Relaxed structures from a DFT study of an adatom of Cl on free-standing monolayer BiOCl

They can include metastable forms and reference structures, such as a clean host or a free molecule. Learned potentials proposed many of the starting structures, and made any amorphous part.

A slab (Bi50Cl51O50, charge -2, net moment 1 μB), relaxed in HSE06:
151
Lattice="19.2772 0 0 0 19.2772 0 0 0 21" pbc="T T F"
Cl 7.726 7.726 6.543
Cl 11.55 11.551 6.544
Cl 11.571 0.004 6.6
Cl 15.353 0.005 6.593
Cl 7.734 3.847 6.56
Cl 11.583 3.847 6.583
Cl 3.894 3.893 6.607
Cl 15.407 3.87 6.626
Cl 19.272 3.923 6.593
Cl 3.848 7.734 6.559
Cl 11.574 7.702 6.551
Cl 15.428 7.694 6.582
Cl 19.273 7.707 6.598
Cl 15.428 11.543 6.56
Cl 0.004 11.57 6.599
Cl 3.849 11.583 6.582
Cl 7.703 11.575 6.551
Cl 0.005 15.353 6.593
Cl 3.87 15.408 6.627
Cl 7.694 15.429 6.583
Cl 11.543 15.43 6.56
Cl 15.383 15.383 6.606
Cl 3.923 19.273 6.594
Cl 7.707 19.273 6.6
Cl 0.001 0.001 6.673
Bi 9.647 1.923 8.006
Bi 13.539 1.912 8.033
Bi 5.767 1.951 8.024
Bi 17.365 5.738 8.032
Bi 1.951 5.767 8.024
Bi 5.789 5.789 7.99
Bi 9.646 5.786 7.99
Bi 13.5 5.777 8.003
Bi 1.923 9.648 8.005
Bi 5.786 9.646 7.99
Bi 9.638 9.639 7.976
Bi 13.491 9.631 7.99
Bi 17.354 9.63 8.005
Bi 1.911 13.54 8.033
Bi 5.777 13.5 8.003
Bi 9.631 13.491 7.991
Bi 13.488 13.488 7.991
Bi 17.326 13.511 8.025
Bi 13.511 17.326 8.026
Bi 5.738 17.365 8.033
Bi 9.63 17.354 8.007
Bi 1.877 1.877 8.144
Bi 17.399 17.4 8.143
Bi 17.415 1.863 8.159
Bi 1.862 17.415 8.16
O 5.845 3.887 9.234
O 9.646 3.855 9.241
O 3.887 5.845 9.233
O 7.735 5.807 9.244
O 5.808 7.735 9.243
O 9.646 7.719 9.23
O 13.489 7.716 9.25
O 3.855 9.646 9.24
O 7.719 9.647 9.23
O 11.558 9.631 9.23
O 15.421 9.631 9.24
O 13.469 11.542 9.243
O 5.788 11.561 9.25
O 9.631 11.559 9.23
O 15.39 13.432 9.234
O 11.542 13.47 9.244
O 9.631 15.422 9.242
O 13.433 15.39 9.234
O 2.065 0.017 9.298
O 5.766 0.008 9.288
O 9.639 0 9.267
O 7.72 1.923 9.263
O 11.57 1.923 9.27
O 3.898 1.978 9.343
O 0.016 2.066 9.298
O 1.978 3.899 9.343
O 13.49 3.873 9.282
O 0.008 5.767 9.286
O 11.561 5.787 9.25
O 15.404 5.788 9.281
O 1.923 7.72 9.262
O 17.353 7.707 9.269
O 0 9.639 9.265
O 1.924 11.57 9.27
O 17.353 11.557 9.262
O 3.873 13.49 9.282
O 7.716 13.49 9.25
O 19.268 13.51 9.287
O 5.787 15.404 9.282
O 17.299 15.378 9.343
O 19.26 17.211 9.297
O 15.38 17.299 9.345
O 7.707 17.354 9.27
O 11.558 17.354 9.263
O 13.512 19.268 9.288
O 17.211 19.261 9.296
O 15.399 1.952 9.353
O 17.325 3.879 9.352
O 1.952 15.399 9.352
O 3.878 17.325 9.353
Bi 3.853 0.027 10.547
Bi 7.711 0.005 10.524
Bi 11.562 3.849 10.516
Bi 0.027 3.854 10.547
Bi 7.715 3.864 10.501
Bi 15.392 3.886 10.55
Bi 0.005 7.711 10.523
Bi 3.864 7.716 10.5
Bi 7.718 7.718 10.497
Bi 11.565 7.712 10.499
Bi 15.428 7.715 10.516
Bi 3.848 11.562 10.516
Bi 7.712 11.565 10.499
Bi 11.559 11.559 10.497
Bi 15.413 11.561 10.501
Bi 19.272 11.566 10.524
Bi 7.715 15.428 10.517
Bi 11.562 15.413 10.501
Bi 19.249 15.424 10.548
Bi 11.566 19.272 10.525
Bi 15.423 19.252 10.546
Bi 3.875 3.876 10.587
Bi 3.884 15.392 10.55
Bi 15.402 15.401 10.589
Cl 9.648 1.927 11.939
Cl 9.653 5.804 11.933
Cl 5.854 5.854 11.948
Cl 1.928 9.647 11.938
Cl 9.638 9.638 11.929
Cl 13.472 9.624 11.934
Cl 17.349 9.628 11.939
Cl 5.805 9.652 11.933
Cl 13.423 13.423 11.949
Cl 9.624 13.472 11.934
Cl 9.629 17.35 11.94
Bi 19.274 0.001 11.982
Cl 5.885 1.991 11.957
Cl 13.424 1.957 11.975
Cl 13.464 5.813 11.952
Cl 1.991 5.887 11.956
Cl 17.32 5.854 11.975
Cl 1.957 13.422 11.975
Cl 17.286 13.387 11.957
Cl 5.813 13.464 11.952
Cl 5.853 17.32 11.976
Cl 13.392 17.285 11.958
Cl 17.308 1.975 12.101
Cl 1.966 17.304 12.1
Cl 2.281 2.286 12.162
Cl 16.999 16.984 12.166
Cl 19.274 -0.001 14.457

A slab (Bi50Cl51O50, charge +1, net moment 2 μB), relaxed in r2SCAN+rVV10:
151
Lattice="19.2536 0 0 0 19.2536 0 0 0 21" pbc="T T F"
Cl 3.834 0 6.942
Cl 7.705 0 6.934
Cl 11.573 0 6.941
Cl 3.839 3.846 6.938
Cl 7.704 3.849 6.935
Cl 11.567 3.846 6.936
Cl 3.846 7.698 6.934
Cl 7.703 7.701 6.936
Cl 11.56 7.698 6.933
Cl 15.412 7.689 6.942
Cl 19.251 7.689 6.943
Cl 3.846 11.556 6.934
Cl 7.703 11.553 6.936
Cl 11.56 11.555 6.933
Cl 15.412 11.564 6.942
Cl 19.251 11.565 6.943
Cl 3.839 15.408 6.938
Cl 7.704 15.405 6.935
Cl 11.567 15.407 6.936
Cl 0.007 0 6.956
Cl 15.404 0 6.956
Cl -0.001 3.84 6.952
Cl 15.41 3.841 6.95
Cl -0.001 15.413 6.952
Cl 15.41 15.412 6.95
Bi 1.936 1.934 8.303
Bi 5.783 1.927 8.307
Bi 9.626 1.927 8.306
Bi 13.473 1.936 8.301
Bi 17.332 1.92 8.332
Bi 1.942 5.792 8.302
Bi 5.783 5.779 8.31
Bi 9.625 5.78 8.309
Bi 13.467 5.791 8.301
Bi 17.329 5.768 8.314
Bi 1.928 9.627 8.313
Bi 5.781 9.627 8.311
Bi 9.626 9.627 8.31
Bi 13.479 9.627 8.311
Bi 17.331 9.627 8.31
Bi 1.942 13.462 8.302
Bi 5.783 13.474 8.31
Bi 9.625 13.474 8.309
Bi 13.466 13.462 8.301
Bi 17.329 13.485 8.314
Bi 1.936 17.319 8.303
Bi 5.783 17.326 8.307
Bi 9.626 17.326 8.306
Bi 13.473 17.318 8.301
Bi 17.331 17.333 8.332
O 1.929 0 9.581
O 5.781 0 9.575
O 9.629 0 9.576
O 13.48 0 9.58
O 17.334 0 9.622
O 0.005 1.923 9.605
O 3.854 1.927 9.577
O 7.705 1.925 9.575
O 11.556 1.926 9.577
O 15.403 1.923 9.6
O 17.331 3.837 9.604
O 1.926 3.857 9.583
O 5.781 3.85 9.577
O 9.628 3.85 9.576
O 13.481 3.857 9.58
O 0.007 5.77 9.585
O 3.854 5.776 9.578
O 7.704 5.777 9.578
O 11.553 5.776 9.576
O 15.4 5.772 9.583
O 1.926 7.701 9.579
O 5.777 7.702 9.579
O 9.63 7.702 9.578
O 13.481 7.702 9.577
O 17.331 7.698 9.579
O -0.001 9.627 9.581
O 3.852 9.627 9.58
O 7.704 9.627 9.578
O 11.556 9.627 9.577
O 15.408 9.627 9.579
O 1.926 11.552 9.579
O 5.777 11.551 9.579
O 9.63 11.551 9.578
O 13.481 11.552 9.577
O 17.331 11.556 9.579
O 0.007 13.483 9.586
O 3.854 13.478 9.578
O 7.704 13.476 9.578
O 11.553 13.477 9.576
O 15.4 13.482 9.583
O 1.926 15.396 9.583
O 5.781 15.403 9.577
O 9.628 15.403 9.576
O 13.481 15.397 9.58
O 17.331 15.417 9.604
O 0.005 17.33 9.605
O 3.854 17.326 9.577
O 7.705 17.328 9.575
O 11.556 17.327 9.577
O 15.403 17.33 9.6
Bi 0.068 0 10.82
Bi 3.874 0 10.849
Bi 7.705 0 10.842
Bi 11.535 0 10.848
Bi 15.339 0 10.815
Bi 3.869 3.849 10.848
Bi 0.041 3.891 10.831
Bi 7.705 3.852 10.844
Bi 11.541 3.851 10.846
Bi 15.367 3.889 10.832
Bi 3.856 7.703 10.845
Bi 7.704 7.703 10.848
Bi 11.552 7.703 10.844
Bi 15.408 7.71 10.85
Bi 11.552 11.55 10.844
Bi 15.408 11.544 10.85
Bi 3.856 11.55 10.845
Bi 7.704 11.551 10.848
Bi 0.041 15.363 10.831
Bi 3.869 15.404 10.848
Bi 7.705 15.401 10.844
Bi 11.541 15.403 10.846
Bi 15.367 15.364 10.832
Bi -0.001 7.711 10.851
Bi -0.001 11.543 10.851
Cl 1.937 1.921 12.229
Cl 5.776 1.923 12.222
Cl 9.634 1.922 12.222
Cl 13.482 1.919 12.232
Cl 1.913 5.761 12.227
Cl 5.777 5.772 12.221
Cl 9.631 5.772 12.221
Cl 13.491 5.766 12.225
Cl 17.331 5.787 12.229
Cl 1.921 9.627 12.223
Cl 5.774 9.627 12.22
Cl 9.632 9.627 12.22
Cl 13.486 9.627 12.222
Cl 17.331 9.627 12.226
Cl 1.913 13.492 12.227
Cl 5.777 13.481 12.221
Cl 9.631 13.481 12.221
Cl 13.491 13.487 12.225
Cl 17.331 13.467 12.229
Cl 1.937 17.332 12.229
Cl 5.776 17.331 12.222
Cl 9.634 17.331 12.222
Cl 13.482 17.334 12.232
Cl 17.358 1.958 12.439
Cl 17.358 17.295 12.439
Cl 16.844 0 14.067

A slab (Bi50Cl51O50, charge +1, net moment 2 μB), relaxed in rev-vdW-DF2:
151
Lattice="19.3842 0 0 0 19.3842 0 0 0 21" pbc="T T F"
Cl 0.003 0 6.929
Cl 3.857 0 6.912
Cl 7.754 0 6.904
Cl 11.649 0 6.912
Cl 15.509 0 6.928
Cl 3.862 3.872 6.908
Cl 7.753 3.875 6.905
Cl 11.643 3.872 6.907
Cl 15.513 3.866 6.921
Cl 19.38 3.865 6.923
Cl 3.87 7.75 6.905
Cl 15.514 7.741 6.91
Cl 19.38 7.741 6.912
Cl 7.752 7.753 6.906
Cl 11.636 7.75 6.903
Cl 3.87 11.635 6.905
Cl 7.752 11.631 6.906
Cl 11.636 11.634 6.903
Cl 15.514 11.643 6.91
Cl 19.38 11.644 6.912
Cl 3.862 15.513 6.908
Cl 7.753 15.51 6.905
Cl 11.643 15.512 6.907
Cl 15.513 15.518 6.921
Cl 19.38 15.519 6.923
Bi 1.946 1.947 8.282
Bi 5.82 1.94 8.286
Bi 9.689 1.94 8.286
Bi 13.562 1.949 8.281
Bi 17.446 1.933 8.313
Bi 1.953 5.831 8.28
Bi 5.819 5.818 8.289
Bi 9.688 5.819 8.288
Bi 13.555 5.83 8.279
Bi 17.444 5.808 8.291
Bi 1.939 9.692 8.291
Bi 5.818 9.692 8.29
Bi 9.689 9.692 8.289
Bi 13.568 9.692 8.289
Bi 17.445 9.692 8.288
Bi 1.953 13.554 8.28
Bi 5.819 13.566 8.289
Bi 9.688 13.566 8.288
Bi 13.555 13.554 8.279
Bi 17.444 13.576 8.291
Bi 1.946 17.437 8.282
Bi 5.82 17.445 8.286
Bi 9.689 17.444 8.286
Bi 13.562 17.435 8.281
Bi 17.446 17.451 8.313
O 1.941 0 9.575
O 5.818 0 9.57
O 9.692 0 9.571
O 13.569 0 9.575
O 17.448 0 9.621
O 0.003 1.938 9.6
O 3.877 1.94 9.572
O 7.754 1.938 9.57
O 11.632 1.939 9.572
O 15.504 1.938 9.596
O 1.938 3.884 9.576
O 5.818 3.876 9.571
O 9.691 3.877 9.57
O 13.569 3.884 9.573
O 17.447 3.865 9.598
O 0.005 5.811 9.577
O 3.878 5.815 9.572
O 7.754 5.816 9.572
O 11.629 5.816 9.571
O 15.502 5.813 9.575
O 1.937 7.754 9.573
O 5.814 7.755 9.573
O 9.692 7.755 9.572
O 13.569 7.755 9.571
O 17.446 7.75 9.572
O 3.876 9.692 9.573
O 7.753 9.692 9.572
O 11.631 9.692 9.571
O 15.51 9.692 9.572
O 19.381 9.692 9.573
O 1.937 11.63 9.573
O 5.814 11.63 9.573
O 9.692 11.63 9.572
O 13.569 11.63 9.571
O 17.446 11.634 9.572
O 0.004 13.573 9.577
O 3.878 13.57 9.572
O 7.754 13.568 9.572
O 11.629 13.569 9.571
O 15.502 13.572 9.575
O 1.938 15.5 9.576
O 5.818 15.508 9.571
O 9.691 15.508 9.57
O 13.569 15.501 9.574
O 17.447 15.519 9.598
O 0.003 17.446 9.6
O 3.877 17.445 9.572
O 7.754 17.446 9.57
O 11.632 17.445 9.572
O 15.504 17.447 9.596
Bi 0.065 0 10.831
Bi 15.442 0 10.828
Bi 0.037 3.917 10.841
Bi 15.47 3.916 10.842
Bi 0.036 15.468 10.841
Bi 15.471 15.469 10.842
Bi 3.897 0 10.859
Bi 7.755 0 10.852
Bi 11.612 0 10.857
Bi 3.892 3.876 10.857
Bi 7.755 3.879 10.854
Bi 11.617 3.877 10.855
Bi 3.88 7.756 10.853
Bi 7.754 7.755 10.857
Bi 11.628 7.756 10.853
Bi 15.51 7.762 10.858
Bi 19.38 7.763 10.86
Bi 3.88 11.629 10.853
Bi 7.754 11.629 10.857
Bi 11.628 11.628 10.853
Bi 15.51 11.622 10.858
Bi 19.38 11.621 10.859
Bi 3.892 15.509 10.857
Bi 7.755 15.506 10.854
Bi 11.617 15.507 10.855
Cl 1.946 1.935 12.247
Cl 5.812 1.936 12.24
Cl 9.697 1.936 12.24
Cl 13.572 1.934 12.249
Cl 1.923 5.802 12.245
Cl 5.813 5.812 12.239
Cl 9.694 5.812 12.238
Cl 13.58 5.807 12.243
Cl 17.447 5.827 12.246
Cl 1.932 9.692 12.24
Cl 5.811 9.692 12.238
Cl 9.695 9.692 12.238
Cl 13.575 9.692 12.238
Cl 17.446 9.692 12.242
Cl 1.922 13.583 12.245
Cl 5.813 13.573 12.239
Cl 9.694 13.572 12.238
Cl 13.58 13.577 12.243
Cl 17.447 13.557 12.246
Cl 1.946 17.45 12.247
Cl 5.812 17.448 12.24
Cl 9.697 17.449 12.24
Cl 13.572 17.45 12.249
Cl 17.48 1.987 12.432
Cl 17.482 17.395 12.433
Cl 16.941 -0.001 14.097

A slab (Bi50Cl51O50, net moment 1 μB), relaxed in rev-vdW-DF2:
151
Lattice="19.3842 0 0 0 19.3842 0 0 0 21" pbc="T T F"
Cl 3.863 0 6.95
Cl 7.754 0.002 6.93
Cl 0 3.862 6.95
Cl 3.871 3.87 6.94
Cl 7.75 3.875 6.93
Cl 11.63 3.874 6.925
Cl 15.512 3.868 6.94
Cl 3.874 7.75 6.93
Cl 0.002 7.754 6.93
Cl 7.751 7.751 6.925
Cl 11.63 7.755 6.923
Cl 15.51 7.758 6.925
Cl 3.873 11.63 6.925
Cl 7.755 11.629 6.923
Cl 11.635 11.635 6.923
Cl 15.512 11.643 6.934
Cl 19.38 11.641 6.936
Cl 3.868 15.511 6.94
Cl 7.758 15.509 6.925
Cl 11.643 15.512 6.934
Cl 11.64 19.381 6.936
Cl 15.514 15.515 6.956
Cl 19.381 15.517 6.959
Cl 15.517 19.381 6.959
Cl 19.381 19.381 6.97
Bi 5.811 1.938 8.332
Bi 9.69 1.94 8.324
Bi 13.566 1.947 8.326
Bi 1.938 5.811 8.332
Bi 5.814 5.814 8.326
Bi 9.69 5.816 8.321
Bi 13.568 5.816 8.321
Bi 17.445 5.814 8.325
Bi 1.94 9.69 8.324
Bi 5.816 9.69 8.321
Bi 9.69 9.69 8.319
Bi 13.568 9.691 8.32
Bi 17.447 9.693 8.323
Bi 1.947 13.566 8.326
Bi 5.816 13.569 8.321
Bi 9.692 13.568 8.32
Bi 13.562 13.562 8.321
Bi 17.449 13.578 8.339
Bi 5.814 17.445 8.325
Bi 9.694 17.447 8.322
Bi 13.579 17.449 8.339
Bi 1.936 1.936 8.357
Bi 17.452 1.926 8.365
Bi 1.926 17.452 8.365
Bi 17.453 17.453 8.384
O 1.94 0.002 9.649
O 5.819 -0.001 9.609
O 9.692 0 9.605
O 13.569 0.006 9.618
O 0.003 1.94 9.649
O 3.88 1.939 9.623
O 7.754 1.939 9.607
O 11.628 1.939 9.607
O 15.496 1.942 9.621
O 1.94 3.88 9.623
O 5.815 3.878 9.611
O 9.691 3.878 9.602
O 13.562 3.882 9.601
O 17.444 3.886 9.615
O -0.001 5.818 9.61
O 3.878 5.815 9.611
O 7.753 5.815 9.603
O 11.628 5.819 9.6
O 15.506 5.824 9.599
O 1.939 7.754 9.607
O 5.815 7.754 9.603
O 9.691 7.754 9.6
O 13.567 7.756 9.6
O 17.447 7.756 9.604
O 0 9.692 9.605
O 3.878 9.691 9.602
O 7.754 9.69 9.6
O 11.629 9.692 9.599
O 15.508 9.692 9.601
O 1.939 11.628 9.607
O 5.819 11.628 9.6
O 9.693 11.629 9.599
O 13.568 11.628 9.603
O 17.447 11.631 9.61
O 0.006 13.57 9.618
O 3.882 13.562 9.601
O 7.756 13.566 9.6
O 11.629 13.567 9.603
O 15.501 13.566 9.613
O 1.942 15.496 9.622
O 5.824 15.505 9.599
O 9.692 15.507 9.601
O 13.566 15.501 9.613
O 17.445 15.505 9.648
O 3.887 17.444 9.614
O 7.756 17.447 9.604
O 11.631 17.447 9.61
O 15.505 17.445 9.648
O 17.441 -0.001 9.668
O -0.001 17.441 9.668
Bi 7.756 0 10.886
Bi 11.622 0 10.892
Bi 15.478 0.025 10.905
Bi 3.88 3.88 10.896
Bi 7.755 3.878 10.888
Bi 11.629 3.88 10.883
Bi 15.507 3.887 10.897
Bi 19.377 3.891 10.905
Bi 0 7.756 10.886
Bi 3.878 7.755 10.888
Bi 7.754 7.754 10.884
Bi 11.629 7.754 10.882
Bi 15.506 7.754 10.881
Bi 0.001 11.621 10.892
Bi 3.881 11.629 10.883
Bi 7.754 11.629 10.882
Bi 11.628 11.628 10.881
Bi 15.509 11.62 10.89
Bi 0.025 15.478 10.905
Bi 3.887 15.508 10.897
Bi 7.754 15.506 10.881
Bi 11.62 15.508 10.89
Bi 15.476 15.476 10.893
Bi 3.891 19.377 10.905
Bi 0.023 0.023 10.97
Cl 1.935 1.934 12.302
Cl 5.826 1.942 12.289
Cl 9.692 1.94 12.282
Cl 13.558 1.95 12.29
Cl 17.402 2.02 12.261
Cl 1.942 5.825 12.289
Cl 5.819 5.819 12.283
Cl 9.691 5.819 12.279
Cl 13.561 5.826 12.281
Cl 17.438 5.829 12.286
Cl 1.939 9.692 12.282
Cl 5.819 9.691 12.279
Cl 9.692 9.692 12.277
Cl 13.567 9.693 12.279
Cl 17.444 9.693 12.282
Cl 17.441 13.544 12.292
Cl 1.95 13.558 12.29
Cl 5.826 13.56 12.281
Cl 9.693 13.566 12.279
Cl 13.566 13.566 12.288
Cl 2.021 17.401 12.261
Cl 5.829 17.437 12.286
Cl 9.693 17.444 12.282
Cl 13.543 17.441 12.292
Cl 17.376 17.376 12.389
Cl 18.807 18.805 14.077

A slab (Bi50Cl51O50, charge -1), relaxed in r2SCAN+rVV10:
151
Lattice="19.2536 0 0 0 19.2536 0 0 0 21" pbc="T T F"
Cl 3.881 0 6.918
Cl 7.697 0 6.891
Cl 11.556 0 6.891
Cl 15.373 0 6.918
Cl 0 3.881 6.917
Cl 3.863 3.863 6.914
Cl 7.701 3.851 6.879
Cl 11.553 3.851 6.879
Cl 15.39 3.863 6.914
Cl 0 7.697 6.891
Cl 3.851 7.701 6.879
Cl 7.703 7.703 6.864
Cl 11.55 7.703 6.864
Cl 15.402 7.701 6.879
Cl 7.703 11.55 6.864
Cl 0 11.556 6.891
Cl 3.851 11.552 6.879
Cl 11.55 11.55 6.864
Cl 15.402 11.553 6.879
Cl 0 15.373 6.918
Cl 3.863 15.39 6.915
Cl 7.701 15.402 6.879
Cl 11.553 15.402 6.879
Cl 15.391 15.391 6.915
Cl 0 0 6.968
Bi 5.752 1.929 8.287
Bi 9.627 1.925 8.28
Bi 13.502 1.929 8.287
Bi 1.929 5.752 8.287
Bi 5.78 5.78 8.273
Bi 9.627 5.778 8.273
Bi 13.473 5.78 8.273
Bi 17.325 5.752 8.287
Bi 1.925 9.627 8.28
Bi 5.778 9.627 8.273
Bi 9.627 9.627 8.268
Bi 13.475 9.627 8.273
Bi 17.329 9.627 8.28
Bi 1.929 13.502 8.287
Bi 5.78 13.473 8.273
Bi 9.627 13.475 8.273
Bi 13.473 13.473 8.273
Bi 17.324 13.502 8.288
Bi 5.752 17.325 8.287
Bi 9.627 17.328 8.28
Bi 13.502 17.325 8.287
Bi 1.871 1.871 8.426
Bi 17.383 1.871 8.425
Bi 1.871 17.383 8.426
Bi 17.383 17.382 8.426
O 9.627 0 9.544
O 7.703 1.927 9.548
O 11.55 1.927 9.548
O 9.627 3.853 9.535
O 7.709 5.784 9.538
O 11.544 5.784 9.538
O 1.928 7.703 9.548
O 5.784 7.709 9.538
O 9.627 7.706 9.531
O 13.47 7.709 9.538
O 17.326 7.703 9.548
O 0 9.627 9.544
O 3.853 9.627 9.535
O 7.706 9.627 9.531
O 11.547 9.627 9.531
O 15.401 9.627 9.535
O 5.784 11.544 9.538
O 9.627 11.548 9.531
O 13.47 11.544 9.538
O 1.928 11.55 9.548
O 17.326 11.55 9.548
O 7.709 13.47 9.538
O 11.544 13.47 9.538
O 9.627 15.401 9.535
O 7.703 17.326 9.548
O 11.55 17.326 9.548
O 1.999 0 9.644
O 5.778 0 9.551
O 13.475 0 9.551
O 17.254 0 9.643
O 3.881 1.948 9.602
O 15.373 1.948 9.602
O 0 1.999 9.643
O 1.948 3.88 9.602
O 5.788 3.869 9.551
O 13.466 3.869 9.551
O 17.306 3.88 9.602
O 0 5.778 9.551
O 3.869 5.788 9.551
O 15.385 5.788 9.551
O 0 13.475 9.551
O 3.869 13.466 9.551
O 15.385 13.466 9.551
O 1.948 15.373 9.602
O 5.788 15.385 9.551
O 13.466 15.385 9.551
O 17.306 15.373 9.602
O 0 17.255 9.644
O 3.881 17.306 9.602
O 15.373 17.306 9.602
Bi 3.881 0 10.833
Bi 7.704 0 10.809
Bi 11.55 0 10.809
Bi 15.373 0 10.833
Bi 7.708 3.85 10.808
Bi 11.546 3.849 10.808
Bi 0 3.88 10.833
Bi 3.881 3.881 10.826
Bi 15.373 3.88 10.826
Bi 0 7.704 10.809
Bi 3.85 7.707 10.808
Bi 7.704 7.704 10.801
Bi 11.55 7.703 10.801
Bi 15.404 7.707 10.808
Bi 0 11.55 10.809
Bi 3.849 11.546 10.808
Bi 11.55 11.55 10.801
Bi 15.404 11.546 10.808
Bi 7.703 11.55 10.801
Bi 0 15.373 10.833
Bi 3.88 15.373 10.826
Bi 7.707 15.404 10.808
Bi 11.546 15.404 10.808
Bi 15.373 15.373 10.826
Bi 0 -0.001 11.605
Cl 9.627 1.929 12.208
Cl 1.961 1.962 12.234
Cl 5.829 1.955 12.233
Cl 13.425 1.955 12.233
Cl 17.292 1.961 12.234
Cl 1.955 5.829 12.233
Cl 5.8 5.8 12.216
Cl 9.627 5.787 12.207
Cl 13.453 5.8 12.216
Cl 17.298 5.829 12.232
Cl 1.929 9.626 12.208
Cl 5.787 9.626 12.207
Cl 9.627 9.627 12.203
Cl 13.467 9.627 12.207
Cl 17.325 9.626 12.208
Cl 1.955 13.424 12.233
Cl 17.299 13.424 12.233
Cl 5.8 13.453 12.216
Cl 9.627 13.466 12.207
Cl 13.453 13.453 12.216
Cl 1.962 17.292 12.234
Cl 5.829 17.298 12.233
Cl 9.627 17.325 12.208
Cl 13.425 17.299 12.233
Cl 17.292 17.292 12.234
Cl 0 -0.001 14.136

A slab (Bi50Cl51O50, charge -1), relaxed in rev-vdW-DF2:
151
Lattice="19.3842 0 0 0 19.3842 0 0 0 21" pbc="T T F"
Cl 3.873 0 6.943
Cl 7.757 0 6.943
Cl 3.877 3.875 6.931
Cl 7.753 3.875 6.931
Cl 15.508 7.75 6.943
Cl -0.002 7.754 6.931
Cl 3.878 7.755 6.917
Cl 7.752 7.755 6.917
Cl 11.632 7.754 6.931
Cl -0.002 11.63 6.931
Cl 3.878 11.629 6.917
Cl 7.752 11.629 6.917
Cl 11.632 11.63 6.931
Cl 15.507 11.634 6.943
Cl 3.877 15.509 6.931
Cl 7.753 15.509 6.931
Cl 0.007 0 6.984
Cl 11.623 0 6.984
Cl 15.507 0 7.033
Cl 0.005 3.882 6.969
Cl 11.625 3.882 6.969
Cl 15.507 3.884 6.984
Cl 0.005 15.502 6.969
Cl 11.625 15.502 6.969
Cl 15.507 15.501 6.984
Bi 5.815 1.938 8.341
Bi 1.938 5.815 8.337
Bi 5.815 5.817 8.333
Bi 9.692 5.815 8.337
Bi 1.94 9.692 8.333
Bi 5.815 9.692 8.327
Bi 9.69 9.692 8.333
Bi 13.569 9.692 8.34
Bi 17.446 9.692 8.34
Bi 1.939 13.569 8.337
Bi 5.815 13.567 8.333
Bi 9.692 13.569 8.337
Bi 5.815 17.446 8.341
Bi 1.918 1.941 8.354
Bi 9.712 1.941 8.354
Bi 13.566 5.795 8.354
Bi 17.449 5.795 8.354
Bi 13.566 13.589 8.354
Bi 17.449 13.589 8.354
Bi 1.919 17.443 8.354
Bi 9.712 17.443 8.354
Bi 13.614 1.893 8.488
Bi 17.401 1.893 8.488
Bi 13.614 17.491 8.488
Bi 17.401 17.491 8.488
O 1.941 0 9.634
O 5.815 0 9.621
O 9.689 0 9.634
O 3.88 1.939 9.625
O 7.751 1.939 9.625
O 1.952 3.891 9.625
O 5.815 3.879 9.611
O 9.679 3.891 9.625
O 0.014 5.829 9.625
O 3.884 5.822 9.613
O 7.747 5.822 9.613
O 11.617 5.829 9.625
O 15.507 5.818 9.634
O 1.945 7.76 9.613
O 5.815 7.758 9.605
O 9.685 7.761 9.613
O 13.568 7.756 9.625
O 17.446 7.756 9.625
O 0.002 9.692 9.611
O 3.881 9.692 9.605
O 7.749 9.692 9.605
O 11.628 9.692 9.611
O 15.507 9.692 9.621
O 1.945 11.624 9.613
O 5.815 11.626 9.605
O 9.685 11.624 9.613
O 13.568 11.628 9.625
O 17.446 11.628 9.625
O 0.014 13.556 9.625
O 3.884 13.562 9.613
O 7.747 13.562 9.613
O 11.617 13.556 9.625
O 15.507 13.566 9.634
O 1.952 15.494 9.625
O 5.815 15.505 9.611
O 9.679 15.494 9.625
O 3.879 17.445 9.625
O 7.751 17.445 9.625
O 13.518 0 9.746
O 17.497 0 9.746
O 0.028 1.955 9.678
O 11.603 1.955 9.678
O 15.507 1.989 9.746
O 13.552 3.905 9.678
O 17.462 3.905 9.678
O 13.552 15.48 9.678
O 17.462 15.48 9.678
O 0.028 17.429 9.678
O 11.603 17.429 9.678
O 15.507 17.395 9.746
Bi 0.03 0 10.942
Bi 3.882 0 10.903
Bi 7.749 0 10.903
Bi 11.601 0 10.942
Bi 0.02 3.897 10.928
Bi 3.882 3.878 10.898
Bi 7.749 3.878 10.898
Bi 11.611 3.897 10.928
Bi 15.507 3.907 10.942
Bi 0.001 7.758 10.898
Bi 3.879 7.756 10.891
Bi 7.752 7.756 10.891
Bi 11.629 7.758 10.898
Bi 15.507 7.759 10.903
Bi 0.001 11.626 10.898
Bi 3.879 11.628 10.891
Bi 7.752 11.628 10.891
Bi 11.629 11.626 10.898
Bi 15.507 11.625 10.903
Bi 0.02 15.487 10.928
Bi 3.882 15.506 10.898
Bi 7.749 15.506 10.898
Bi 11.611 15.488 10.928
Bi 15.508 15.477 10.942
Bi 15.507 0 11.488
Cl 5.815 1.942 12.309
Cl 1.989 1.969 12.333
Cl 9.641 1.969 12.333
Cl 13.496 2.011 12.311
Cl 17.518 2.011 12.311
Cl 1.965 5.842 12.315
Cl 5.815 5.827 12.305
Cl 9.665 5.842 12.315
Cl 13.539 5.866 12.333
Cl 17.476 5.866 12.333
Cl 1.95 9.692 12.305
Cl 5.815 9.692 12.301
Cl 9.68 9.692 12.305
Cl 13.566 9.692 12.309
Cl 17.449 9.692 12.309
Cl 1.965 13.542 12.315
Cl 9.665 13.542 12.315
Cl 13.538 13.518 12.333
Cl 17.476 13.518 12.333
Cl 5.815 13.557 12.305
Cl 1.989 17.415 12.333
Cl 5.815 17.442 12.309
Cl 9.641 17.415 12.333
Cl 13.496 17.373 12.311
Cl 17.518 17.373 12.311
Cl 15.507 0 14.083
